DFT results

- H-terminated Si0.5Ge0.5(100)-(2×1) (one H per dimer atom), recoil ejection of SiH from the surface, kick 25° from the outward normal at a random open azimuth to the group SiH as a whole, which has 3 Si-Ge bonds to the surface and whose Si lies 1.47 Å below the highest atom, 1.22 nm² cell at 0 K: r²SCAN molecular dynamics (remark: not checked against measurements) minimum recoil energy for ejection 7.88 eV, ratio of the recoil energy threshold to the removal energy with atoms held fixed 1.21
- (100)-oriented Si slab with a 2×1 reconstruction and every dimer atom singly terminated by H, recoil ejection of SiH from the surface, SiH group with 3 Si–Si bonds to the solid and its Si at 1.39 Å below the outermost atom, launched as a whole along the outward normal, 1.18 nm² surface cell, T = 0 K: r²SCAN molecular dynamics (remark: this method missed its lab check on differences between elements' cohesive energies) minimum recoil energy for ejection 9.39 eV, ratio of the recoil energy threshold to the removal energy with atoms held fixed 1.32
- α-quartz SiO2(0001) with 9.7 geminal silanols per nm², then modified (added HCl: 4.2 per nm²), recoil ejection of H3O from the surface, kick along the outward normal to the group H3O as a whole, which has no covalent bonds to the surface and whose O is outermost, 1.44 nm² cell at 0 K: r²SCAN molecular dynamics (remark: not checked against measurements; it's an ion on the surface but leaves neutral, so this includes moving an electron; the threshold for a recoil of one of its atoms alone could be quite different) minimum recoil energy for ejection 6.79 eV, ratio of the recoil energy threshold to the removal energy with atoms held fixed 1.05